Calculated properties

- Li₄AlBO₂N₂ (Pmmn): r2SCAN computed E_gap 4.2 eV
- La₂YB₃N₆ (P1̄): r2SCAN+rVV10 elastic shear modulus 71 GPa, Young's modulus 181 GPa
- MoS₄ (Pm): HSE06 computed E_gap 2.1 eV [experiment: MoS4 (amorphous): optical gap = 1.55 eV (film, S/Mo ratio approximately 4, pulsed laser deposited, Tauc plot)]
- Pr₂RhPt₃ (P6₃/mmc): r2SCAN (remark: 4f moments left out) net magnetization 0.0 μB per atom
- MnFe₂F₉ (C2/c): r2SCAN+U bulk modulus K 28 GPa
- RbOsO4 (I41/a): r2SCAN mass density 4.98 g/cm^3, decomposition energy (negative if stable) -17 meV/atom, cohesive energy Ec 4.77 eV atom⁻¹
- Ti₂FeN (P4/nmm): r2SCAN V/N 11 Å^3/atom
- NaCuMnSe2 (P3m1): HSE06 computed smallest direct band-gap energy Eg,dir 1.77 eV
- Sr4Ni2O7 (C2/m): r2SCAN oxygen p-band centre (occupied states only) -2.34 eV
- Pt₂ScInTe₅ (R3̄m): r2SCAN+rVV10 V/N 27 Å^3/atom
- Bi₂NiHfO₆ (P2₁/c): HSE06+D3 E_f -2.0 eV atom⁻¹
- Cs₂MnInF₆ (P4₂/mmc): HSE06 computed E_gap 2.6 eV
- ZnTiN2 (Cm): r2SCAN E_f -1.0 eV atom⁻¹
- CsBa2Au2Bi (P-3m1), (0001) surface: r2SCAN+rVV10 surface energy γ 0.4 J m⁻²
- CrSi₃ (P1̄): r2SCAN E_f -0.1 eV atom⁻¹
- MnNb₃Se₈ (P3̄m1): r2SCAN+rVV10 mass density 5.97 g/cm^3, cohesive energy Ec 4.65 eV atom⁻¹, N(EF) 0.447 per eV per atom